Within r²SCAN molecular dynamics, a recoiling As atom in InGaAs2 (CuAu-ordered zinc blende structure, bonded to 2 Ga and 2 In, 144-atom cell at 0 K, kicked along [1 -0.47 -0.69], 56° from pointing at a bonded neighbour, on a line that passes 1.2 Å from the In atom 4.8 Å ahead, one trajectory after a recoil of 13.1 eV) is found to have a number of As lattice sites left unoccupied of 1, a number of Ga lattice sites left unoccupied of 0.00, a number of In lattice sites left unoccupied of 0.00, a final count of defect atoms (interstitials + shifted atoms + antisites) of 1, a like-atom replacement count of 0.00 and a final distance of the primary recoil atom from its original lattice site of 5.7 Å.